Simulation summary

Within r2SCAN, GaMg$_{2}$SbN$_{4}$ [Pmn2$_{1}$] is found to have a net moment of 0.0 μB/atom.
Within PBEsol, the Nb$_{6}$TaSb(210) surface [Pm$\bar{3}$] is found to have a surface energy of 2.5 J/m2.
CaPbO2 [Pmmn] was studied in r2SCAN+rVV10, where its energy of formation equals -2.1 eV/atom.
Within r2SCAN+rVV10, Nb$_{4}$NiSe$_{8}$ [P6$_{3}$/mmc] is found to have an energy of formation of -1.0 eV/atom.